Calculated properties

Tc in Pm-3n / DFT-r2SCAN / magnetic moment per atom 0.0 Bohr magnetons per atom
C2H4B7N7 in Pm / DD-RSH-CAM / theoretical electronic band gap 7.0 eV
luzonite-type In₀.₂₅Ga₀.₇₅N / Meep, on r2SCAN with the gap of HSE06 / extinction ratio of the wire-grid polarizer at 365 nm 4.1 dB / transmittance of the wire-grid polarizer at 365 nm 87 %
Ta₂HfN in P4/nmm / the Boltzmann equation for a metal (on r2SCAN's electron-phonon coupling, with PBEsol's spin-orbit correction) / electron MFP at 300 K (r²SCAN, incl. SOC correction if any) 3.5 nm / phonon contribution to the electrical resistivity at 300 K at the r2SCAN level, with any spin-orbit coupling (SOC) correction included 38.15 μΩ cm / 300 K resistivity of 8-nm-wide square nanowires from r2SCAN, corrected for spin-orbit interaction where applicable 44.7 μΩ cm / r2SCAN Drude scattering time τ of electrons at 300 K, including any SOC correction 6.6 fs / resistivity anisotropy ρ_max/ρ_min 1.79 / phonon-limited electrical resistivity at 300 K in the lowest-resistivity direction 32.53 μΩ cm